Simulation summary

HSE06+D3 run on Nb2MoO6(SeO4)2 (C2) finished: theoretical direct band gap = 4.12 eV, D_calc = 4.06 g/cm³, energy relative to competing phases = 79 meV per atom
DFT-PBE run on Pt2In3 (P-3m1), (0001) surface finished: work function φ = 4.1 eV
r2SCAN+rVV10 run on orthorhombic TaOF3 (Cmcm) finished: average volume per atom = 13 A^3/atom
PET-MAD corrected by r2SCAN, by classical dynamics run on tetragonal TlCu5Se3 (P4_2/mnm) finished: logarithm of the copper tracer diffusion coefficient D* (or its upper limit) in the pristine crystal at 600 K = -6.80 log₁₀ of cm²/s